Simulation summary

| formula | space group | case | functional | remark | result |
|---|---|---|---|---|---|
| AlGaCu$_{2}$Ca | #119 | - | PBEsol+D3(BJ) | - | average DOS within approximately ±0.2 eV of the Fermi level 0.459 states/eV per atom |
| Al$_{3}$Ru$_{2}$Mg | #123 | - | DFT-LDA | - | average DOS within approximately ±0.2 eV of the Fermi level 0.232 states/eV per atom |
| Ti$_{3}$C$_{2}$N | #139 | on the lattice of Zr3C2N | HISS | - | average DOS within approximately ±0.2 eV of the Fermi level 0.236 states/eV per atom |
| AuInAg2 | P4/mmm | on the lattice of AuInSn2 | MS2 | - | average DOS within approximately ±0.2 eV of the Fermi level 0.370 states/eV per atom |
| Al3B2As4Sb | R3m | - | HSE06 hybrid DFT | - | average DOS within approximately ±0.2 eV of the Fermi level 0.030 states/eV per atom |
| RuRh2Zn | P4/mmm | - | HSE06 hybrid DFT | - | average DOS within approximately ±0.2 eV of the Fermi level 0.446 states/eV per atom; mean magnitude of the group velocity on the Fermi surface 6.111 10⁵ m/s |
| Zr$_{3}$C$_{2}$N | #164 | - | OFR2 | - | average DOS within approximately ±0.2 eV of the Fermi level 0.179 states/eV per atom |
| SnMg$_{7}$ | #225 | - | SOGGA | doubtful: the k-mesh, or the interpolation on it, may be too coarse | average DOS within approximately ±0.2 eV of the Fermi level 0.465 states/eV per atom |
| MgRh2CuB | P4/mmm | - | AM05 | doubtful | average DOS within approximately ±0.2 eV of the Fermi level 0.118 states/eV per atom |
| NiGaO3 | P63/mmc | -1% biaxial strain in the (11-20) plane | DFT-LDA | - | average DOS within approximately ±0.2 eV of the Fermi level 0.261 states/eV per atom; spin polarization near E$_{F}$ 96.62 %; largest atomic spin magnetic moment 0.724 μB |
| Fe$_{3}$Cd$_{2}$Si | #166 | +2.4% biaxial strain in the (0001) plane, other dimensions held | WC | - | average DOS within approximately ±0.2 eV of the Fermi level 0.883 states/eV per atom; spin polarization near E$_{F}$ -56.07 %; largest atomic spin magnetic moment 2.223 μB |
| La2AuCu | Pm | - | HSE06 hybrid DFT | - | average DOS within approximately ±0.2 eV of the Fermi level 0.609 states/eV per atom; mean magnitude of the group velocity on the Fermi surface 3.601 10⁵ m/s |